Computed values

formula	space group	method	lowest zone-center optical phonon frequency (negative if imaginary) [cm⁻¹]	direction-averaged optical dielectric constant	directionally averaged long-wavelength refractive index
GaBiS3	No. 11	PBEsol	31.88	8.025	2.833